Calculated properties

| Crystal | Space group | Method | Magnetic moment [Bohr magnetons per atom] |
|---|---|---|---|
| Ti$_{3}$MoN$_{4}$ | No. 221 | r2SCAN | 0.00 |